With r²SCAN+U, we obtain for RbAg2FeV2O8 [P-3] a splitting (bipolar) of 0.00 eV.
Calculations on scandium copper phosphide (ScCu2P2) [P-3m1] with DFT-r2SCAN yield an E_f of -0.77 eV atom⁻¹.
Calculations on strontium zirconium selenide (SrZrSe3) [Pnma] (compare: mixture) with DFT-PBEsol yield a volume calculated with the PBEsol functional of 24.91 Å^3/atom and a PBEsol formation enthalpy ΔHf at 0 K of -1.633 eV atom⁻¹.
With r²SCAN+U, we obtain for scandium vanadium oxide (ScVO3) [R-3] an E_f of -3.19 eV atom⁻¹.
Calculations on Co3Ni intermetallic [Pm-3m] with the RPA on formation and cohesion (on r²SCAN's orbitals) (remark: from ferromagnetic hcp Co) yield a formation energy in the random phase approximation of -0.015 eV atom⁻¹.
Calculations on Ba2AgAu2 intermetallic [C2/m] with DFT-r2SCAN yield an E_f of -0.65 eV atom⁻¹.
Calculations on the (301) surface of magnesium phosphide (MgP2) [Pna2_1] with DFT-r2SCAN (remark: may be polar) yield a surface energy of 0.74 J/m².
Calculations on LiAl2Te3I [Pma2] with DFT-HSE06 yield a computed min. direct gap of 2.45 eV.
With r²SCAN+rVV10, we obtain for the (40-1) surface of Rb3Hg4Bi2 intermetallic [C2/m] a surface energy of 0.40 J/m².
Calculations on MgCrVO4 [Imma] with r²SCAN+U yield a site magnetic moment (max.) of 2.44 μ_B, a saturation magnetization of 0.16 T and an energy of the lowest non-ferromagnetic order relative to the ferromagnetic state of -33 meV per magnetic atom.
Calculations on LaNiCd intermetallic [P-62m] with DFT-r2SCAN yield a net magnetization of 0.00 μB per atom.
With DFT-r2SCAN, we obtain for Ag2CdSiS4 [Pmn2_1] a bulk modulus K of 61 GPa.
With DFT-r2SCAN, we obtain for NaLi2AsO4 [Pmn2_1] an average volume per atom of 11.4 Å^3/atom.
Calculations on strontianite (SrCO3) with DFT-r2SCAN yield a modulus of rigidity of 33 GPa and a Young modulus of 85 GPa. Experiment gives it a shear modulus of 32 GPa (strontianite (aragonite type), single crystal, 298 K, from single-crystal stiffnesses, Brillouin spectroscopy).
With DFT-r2SCAN, we obtain for ThIrBi intermetallic [F-43m] a calculated density of 13.22 g/cm³, a formation energy ΔEcp relative to the most competing phases of -81 meV/atom, a cohesive energy of 5.98 eV atom⁻¹ and a density of states at the Fermi energy of 0.01 per eV per atom.
Calculations on molybdenum nickel silicide (MoNiSi) [Pnma] with DFT-r2SCAN yield an E_f of -0.48 eV atom⁻¹.
Calculations on Rh3Sn intermetallic [P6_3/mmc] with DFT-r2SCAN yield an average volume per atom of 15.1 Å^3/atom.
Calculations on magnesium nickel oxide (MgNi4O8) [R-3m] with r²SCANh yield a site magnetic moment (max.) of 1.70 μ_B, a saturation magnetization of 0.00 T and an energy of the lowest non-ferromagnetic order relative to the ferromagnetic state of -6 meV per magnetic atom.
With DFT-r2SCAN, we obtain for strontium silver arsenide (SrAg3As2) [C2/m] a net magnetization of 0.00 μB per atom.
With DFT-r2SCAN, we obtain for HfMo2 [P63/mmc] a net magnetization of 0.00 μB per atom.
With r²SCAN+rVV10, we obtain for Li2CaI4 [C2/m] an E_f of -1.55 eV atom⁻¹.
With r²SCAN+U, we obtain for fayalite (Fe2SiO4) a net magnetization of 0.00 μB per atom.
With DFT-r2SCAN, we obtain for the (112) surface of silver tin telluride (AgSn2Te3) [Immm] an E_vac − EF of 4.74 eV.
Calculations on barium iron tantalum oxide (Ba4FeTaO8) [Cmmm] with r²SCAN+U yield a net magnetization of 0.00 μB per atom.